According to r²SCAN, amorphous indium gallium zinc oxide (In:Ga:Zn = 1:3:6 in atomic ratio) with interstitial oxygen (at a site where it rests at charge 0 as a peroxide ion, with O bonded to Ga at 1.92 Å, Zn at 2.02 Å, and O bonded to Zn at 2.05 Å, Zn at 2.06 Å, In at 2.65 Å) (remark: a learned potential made the glass; not checked against measurements, and a related check on crystals missed; one site in one model) has an ε(0/−2) − Ev of 0.44 eV.

At the HSE level, a Mg(Si) center in 4H-SiC in P63mc (on the quasi-cubic site of Si, net spin 2 μB at charge 0 and 1 μB at charge -1) shows an ε(0/−1) − Ev of 0.68 eV and an Ec − ε(0/−1) of 2.46 eV.